| compound | symmetry | case | method | remark | result |
|---|---|---|---|---|---|
| HfIr<sub>6</sub>Ga<sub>5</sub> | Immm | neutral Ir<sub>Ga</sub> (next to 6 Ga and 8 Ir), simulation box of 24 atoms | DFT-HSE06 | - | density of electronic states g(E) within roughly 0.4 eV on either side of the Fermi level 0.239 states/eV per atom |
| RbAgO<sub>2</sub> | C2/c | N<sub>O</sub>, substituted fraction x = 1/16 | BEEF-vdW | - | net magnetic moment of the simulation cell (spin only) 1 μ_B; maximum site-projected spin moment 0.626 μ_B |
| Pt<sub>6</sub>Cu<sub>5</sub>Al (010) | Cmmm | film 5.9 angstroms in thickness | DFT (LDA) | doubtful: it includes the strain energy of another functional's geometry | E<sub>surf</sub> 2.51 J/m^2 |
| MgZrO3 | R-3 | (10-11) surface, 8.8 Å film | DFT-PBEsol | - | conduction band minimum below the vacuum level 2.60 eV |